Computed values

r2SCAN meta-GGA gives an O vacancy with added 2 H near the interface of amorphous HfO2 on amorphous SiO2 (model 2) (0.3 Å into the amorphous HfO2 from interface 1) (remark: one site in one model; the passivant doesn't stay bonded at the defect; includes a wider rearrangement of the stack; an unsure charge correction; its depth differs with its charge; the same calculation in HSE06 missed its lab check) a thermodynamic transition level ε(+4/+2) relative to the valence band maximum of amorphous HfO2 of 1.98 eV. TASK predicts that an O vacancy with added H near the interface of amorphous HfO2 on amorphous Al2O3 (0.9 Å into the amorphous Al2O3 from interface 1) (remark: one site in one model; one charge is only metastable; the glass itself may hold the carrier; the passivant doesn't stay bonded at the defect; includes a wider rearrangement of the stack; its depth differs with its charge; the same calculation in HSE06 missed its lab check) has a thermodynamic transition level ε(+2/+1) relative to the valence band maximum of amorphous HfO2 of -0.38 eV.